Simulation summary

compound  symmetry  functional  result
PbCoPaO5  C2/c  r²SCAN+U  sizes of spin moments (with spin-orbit coupling, Co) 2.85 μB
Ba2AgTeO6  I4/m  r2SCAN  sizes of spin moments (with spin-orbit coupling, Ag) 0.40 μB
KMnPuTe3  P21/m  r²SCAN+rVV10  sizes of spin moments (with spin-orbit coupling, Mn) 4.23 μB; sizes of spin moments (with spin-orbit coupling, Pu) 4.75 μB; net spin moment (with spin-orbit coupling) 4.85 μB per formula unit
K2Na2NpO4  C2/m  r²SCAN+U  sizes of spin moments (with spin-orbit coupling, Np) 2.46 μB; net spin moment (with spin-orbit coupling) 2.86 μB per formula unit